Computed values

## Mo₂Nb₂Ge₃Si₅ (Amm2), neutral point defect V_Si (next to 1 Ge, 3 Mo, 2 Nb and 4 Si), vs. pure elements, 36 atoms/cell
r2SCAN meta-GGA results
formation energy: 2.98 eV

## WC-type tungsten mononitride (112̄0), 5.7 Å thick
DFT (PBEsol) results
workfunction: 4.49 eV
experiment: WN (phase not stated): work function = 5 eV (capacitor top electrode material)

## NiWO₄ (nickel tungsten oxide) (P2/c), (001) surface plane, 9.7 Å thick
PBE+U results
net spin moment: 0.33 μB per atom

## ZnCuO₂ (P3m1), point defect P_O (next to 3 Cu and 1 Zn), site fraction 1/18
DFT (PBEsol) results
cell length a: 3.201 Å
unit-cell edge length c: 5.323 Å
average of the 4 shortest interatomic distances from the doping site: 2.206 Å
relative variation of the volume per atom: 2.509 %

## Hf₂In₂O₇ (C2/m)
LAK results
remark: doubtful: it includes the strain energy of another functional's geometry
formation energy: -2.93 eV per atom

## GeSi₇ (R3), neutral point defect Ge_Si (site 1 of 3), 32-atom host supercell, Si-rich regime
DFT (PBE) results
formation energy: -1.27 eV

## copper monochloride-IV, point defect Se_Cl, site fraction 1/16
DFT-LDA results
remark: doubtful: the moment doesn't fit the electron count, so bands are partly filled on this k-mesh
net spin magnetisation per cell: 0.861 Bohr magnetons
highest spin moment of any atom: 0.141 Bohr magnetons

## RuTeSe (Pmn21), (010) surface, 12.3 Å film
DFT (PBE) results
remark: doubtful: it includes the strain energy of another functional's geometry
surface energy γ: 0.97 J m⁻²

## Zn₂C (Pnnm), point defect Li_Zn, site fraction 1/16
AM05 results
remark: doubtful: it includes the strain energy of another functional's geometry
ΔE_sub: -0.47 eV

## L12 Ir₃Ta (111), 9.1 Å thick
WC results
calculated bandgap: 0.00 eV

## Rb2SiF6 (Fm-3m), (110) surface, 6.1 Å film
DFT (PBE) results
calculated bandgap: 6.40 eV

## Al₃Ga₂ScN₆ (C2/m)
DFT (PBE) results
formation energy: -0.88 eV per atom

## TiS (titanium monosulphide) (P6̄m2)
DFT (PBE) results
remark: doubtful: it includes the strain energy of another functional's geometry
formation energy: -1.46 eV per atom
experiment: TiS (P63/mmc): formation enthalpy = -65 kcal/mol (298 K)

## SnO2 (Cmmm), under +1% of biaxial strain in the (110) plane
DFT-LDA results
calculated largest energy gap near the Fermi level: 0.735 eV
calculated HOMO-LUMO energy gap ΔEHL: 0.735 eV
experiment: unstrained SnO2 (phase not stated): band gap = 3.5 eV (before swift heavy ion irradiation)

## SiC3 (P-4m2)
DFT (PBEsol) results
cell volume per atom: 7.9 Å3/atom

## NaAlO2 (Pna21), (010) surface, 7.1 Å film
AM05 results
EA: 2.50 eV

## AgMo₂KC₂ (112̄0) (P6̄m2), 4.7 Å thick
DFT (PBEsol) results
workfunction: 3.22 eV

## InN (indium mononitride), (112̄0) surface plane, 7.1 Å thick
HSE06+D3(BJ) results
ionization potential: 5.89 eV

## TiHfC₂ (R3̄m), neutral point defect V_C, vs. pure elements, 28 atoms/cell
DFT-LDA results
formation energy: 1.09 eV

## Ge₃Si₇ (C2), neutral point defect V_Si (site 3 of 4), 40-atom host supercell, Ge-rich regime
DFT-LDA results
remark: doubtful: it includes the strain energy of another functional's geometry
formation energy: 3.64 eV

## CoCu2 (I4/mmm), (001) surface, 5.6 Å film
SevenNet-l3i5 (machine-learned potential) results
surface energy γ: 1.26 J m⁻²

## ZrHf₅C₆ (C2/m), neutral point defect V_Hf (site 1 of 3), vs. pure elements, 24 atoms/cell
PET-OMAD-S (machine-learned potential) results
formation energy: 9.64 eV

## GaInS₂ (R3m), ultrathin sheet, 2-layer stack
PBE+D3(BJ) results
cleavage energy: 0.30 J m⁻²

## AlGaN₂ (P3m1), point defect C_N (site 5 of 8), doped with 12.5% carbon
r2SCAN meta-GGA results
remark: doubtful
net spin magnetisation per cell: 0.235 Bohr magnetons
highest spin moment of any atom: 0.116 Bohr magnetons

## Mg₅CdSe₆ (P3m1)
r²SCAN+D4 results
cell volume per atom: 26.5 Å3/atom

## NaSrPbLaTi4O12 (P-42m)
DFT (PBE) results
me*: 0.70 m0

## Nb3VO8 (Immm)
DFT-LDA results
mean density of states in a window of roughly ±0.4 eV centred on EF: 0.517 states/eV per atom
electron spin polarization in an energy window around EF: 17.38 %
highest spin moment of any atom: 1.389 Bohr magnetons

## rock-salt SrO (Fm-3m)
DFT (PBE) results
calculated largest energy gap near the Fermi level: 3.368 eV
calculated HOMO-LUMO energy gap ΔEHL: 3.368 eV
experiment: band gap = 6.0 eV (NaCl type, approximate)

## Ni (Fm-3m), Au substituting for Ni, 1 in 27
r2SCAN meta-GGA results
mean density of states in a window of roughly ±0.4 eV centred on EF: 1.170 states/eV per atom
electron spin polarization in an energy window around EF: -74.27 %
highest spin moment of any atom: 0.776 Bohr magnetons

## PbSe (lead monoselenide) (Cmcm), ultrathin sheet, 2-layer stack
HSE06@PBE results
EA: 3.23 eV
experiment: PbSe (Fm-3m): electron affinity = 4.2 eV

## C54 titanium disilicide (001), 4.3 Å thick
DFT (PBE) results
remark: doubtful: it includes the strain energy of another functional's geometry
surface energy γ: 1.85 J m⁻²

## IrTiSi₂ (P2₁/m), neutral point defect Ti_Ir, vs. pure elements, 32 atoms/cell
LAK results
remark: doubtful: it includes the strain energy of another functional's geometry
formation energy: 1.01 eV